Calculated properties

amorphous In-Zn oxide (In:Zn = 5:1), O atom (bonded to 3 In and 1 Zn; 2.53 Å from the defect) at interstitial H (charge -1; as H on metal; nearest metals In at 1.9 Å, In at 2.0 Å, Zn at 2.7 Å, In at 2.9 Å and In at 3.5 Å); LAK on r2SCAN geometries (remark: such values missed their lab check; a learned potential made the glass; usually not the lowest form at this charge; includes a lasting rearrangement of the glass); electric quadrupole coupling constant C_Q of the O-17 nucleus: -1.96 MHz
amorphous In-Zn-O with In:Zn = 2:1, O atom (bonded to 2 In and 2 Zn at 1.95 to 2.24 Å), defect-free, quenched sample 5; LAK on r2SCAN geometries (remark: such values missed their lab check; a learned potential made the glass); electric quadrupole coupling constant C_Q of the O-17 nucleus: 2.54 MHz
amorphous Ga2O3, O atom (bonded to 3 Ga; 3.81 Å from the defect) at an O vacancy (charge +2; the missing O was bonded to 2 Ga; nearest metals Ga at 2.5 Å, Ga at 2.9 Å, Ga at 3.2 Å, Ga at 3.4 Å and Ga at 3.6 Å); DFT (r2SCAN) (remark: such values missed their lab check; a learned potential made the glass; includes a lasting rearrangement of the glass); electric quadrupole coupling constant C_Q of the O-17 nucleus: 6.13 MHz; asymmetry ηQ of the quadrupole coupling tensor: 0.18
amorphous In-Zn-O with In:Zn = 1:1, O atom (bonded to 3 In at 2.08 to 2.15 Å), defect-free, quenched sample 6; LAK on r2SCAN geometries (remark: such values missed their lab check; a learned potential made the glass); electric quadrupole coupling constant C_Q of the O-17 nucleus: 4.88 MHz